First-principles data

r2SCAN predicts that Hf2NiN [Cmcm, #63] has a mean net atomic charge of Hf from Bader analysis of 1.60 e, a mean net atomic charge of Ni from Bader analysis of -1.23 e and a mean net atomic charge of N from Bader analysis of -1.97 e. r²SCAN shifted to the HSE06 gap predicts that CdAs2O6 [P-31m, #162] has an E_onset (direct absorption, α = 1/μm) of 4.70 eV, a theoretical blueshift of the absorption onset from the bandgap of 0.50 eV, an E_onset (direct absorption, α = 10/μm) of 5.70 eV, a direct-transition absorption coefficient α(589 nm) of 0.00 per μm and a theoretical maximum power conversion efficiency of a 0.5 μm thick solar cell from direct absorption of 0.0 %.